First-principles data

a-Nb13.7Hf13.4Ta3.4O69.5 | r2SCAN+rVV10 (remark: a learned potential made the glass) | density 6.88 g/cm³
a-Al4.7Ta3Te25.9O66.4 | r2SCAN+rVV10 (remark: a learned potential made the glass) | density 5.430 g/cm³ | Young's modulus 47.041 GPa | mean coordination of the cations 4.213 | mean bond length 1.929 Å | formation energy -1.535 eV/atom
amorphous Ta46Ti31Pb23 oxide | r2SCAN+rVV10 (remark: a learned potential made the glass) | density 6.83 g/cm³
a-Al16.6Hf9.7Ti9.7O63.9 | r2SCAN+rVV10 (remark: a learned potential made the glass) | density 5.379 g/cm³ | Young's modulus 142.041 GPa | mean coordination of the cations 5.401 | mean bond length 1.945 Å | formation energy -3.387 eV/atom
a-SbTe (atomic ratio Sb:Te = 21:79) | r2SCAN+rVV10 (remark: a learned potential made the glass) | density 5.873 g/cm³ | Young's modulus 21.830 GPa | mean coordination 2.522 | mean bond length 2.895 Å | formation energy 0.054 eV/atom
FeZrB metallic glass (atomic ratio Fe:Zr:B = 67:20:13) | r2SCAN (remark: a learned potential made the glass) | density 7.18 g/cm³
a-InSbTe (atomic ratio In:Sb:Te = 11:34:55) | r2SCAN+rVV10 (remark: a learned potential made the glass) | density 5.900 g/cm³ | Young's modulus 22.227 GPa | mean coordination 2.917 | mean bond length 2.898 Å | formation energy -0.072 eV/atom
a-Si23.2Zn8.7Ti4.3O63.8 | r2SCAN+rVV10 (remark: a learned potential made the glass) | density 2.85 g/cm³
a-Hf30.8Lu3O66.2 | r2SCAN+rVV10 (remark: a learned potential made the glass) | density 9.497 g/cm³ | Young's modulus 150.488 GPa | mean coordination of the cations 6.436 | mean bond length 2.120 Å | formation energy -3.739 eV/atom
a-Hf–Al–Zr–O–N (26.5 at.% Hf, 8.3 at.% Al, 3 at.% Zr, 43.5 at.% O and 18.7 at.% N) | r2SCAN+rVV10 (remark: a learned potential made the glass) | density 8.42 g/cm³
a-In26.4Sn11.3O62.3 | r2SCAN+rVV10 (remark: a learned potential made the glass) | density 6.719 g/cm³ | Young's modulus 109.768 GPa | mean coordination of the cations 5.686 | mean bond length 2.130 Å | formation energy -1.767 eV/atom
a-Al21.8Ge15.2O63 | r2SCAN+rVV10 (remark: a learned potential made the glass) | density 3.77 g/cm³
MgLa metallic glass (atomic ratio Mg:La = 54:46) | r2SCAN (remark: a learned potential made the glass) | density 4.240 g/cm³ | mean coordination 12.29 | mean bond length 3.502 Å | formation energy -0.020 eV/atom
amorphous 57.1SnO₂-19In₂O₃-23.8WO₃ (mol%) | r2SCAN+rVV10 (remark: a learned potential made the glass) | density 6.711 g/cm³ | Young's modulus 105.522 GPa | mean coordination of the cations 5.705 | mean bond length 2.056 Å | formation energy -1.879 eV/atom
a-SbTeSeS (atomic ratio Sb:Te:Se:S = 52:14:21:13) | r2SCAN+rVV10 (remark: a learned potential made the glass) | density 5.39 g/cm³
amorphous Ge28Sb27Te39Se6 | r2SCAN+rVV10 (remark: a learned potential made the glass) | density 5.66 g/cm³